V5Pd7 (space group C2/m) was studied in TM, where its density of states within about 0.4 eV of the Fermi energy equals 0.996 states/eV per atom.

Within rev-vdW-DF2, CrMoRu6Al4 (space group Amm2) is found to have a density of states within about 0.4 eV of the Fermi energy of 0.520 states/eV per atom, a spin polarization P close to the Fermi level of 31.88 % and a largest on-site spin moment of 1.531 μB.

Within r2SCAN, a B_i^{0} center in Sc4BiTe2Se (space group P2/m) (32-atom simulation cell) is found to have a density of states within about 0.4 eV of the Fermi energy of 0.560 states/eV per atom.

Within r2SCAN, a Cd_In center in Mg2Y3In (space group P-3m1) (25% Cd doping) is found to have a density of states within about 0.4 eV of the Fermi energy of 0.803 states/eV per atom.

Within PBEsol, a V_Se^{0} center in Na2Fe2OSe2 (space group I4/mmm) (35-atom simulation cell) is found to have a density of states within about 0.4 eV of the Fermi energy of 0.533 states/eV per atom, a spin polarization P close to the Fermi level of -53.32 %, a total magnetization of the cell of 37.25 μB and a largest on-site spin moment of 3.171 μB.

A neutral O interstitial in RaPtBiO6 (space group P312) (27-atom cell) was studied in PBEsol, where its density of states within about 0.4 eV of the Fermi energy equals 0.675 states/eV per atom.

A Ta_Nb center in L12 NbRu3 (on 1 of 8 sublattice sites) was studied in TM, where its density of states within about 0.4 eV of the Fermi energy equals 1.106 states/eV per atom.

Within r2SCAN+SOC, a V_Ir^{0} center (site 1 of 3) in La2Ir4CuGa3 (space group P-4m2) (30-atom simulation cell) is found to have a density of states within about 0.4 eV of the Fermi energy of 0.474 states/eV per atom.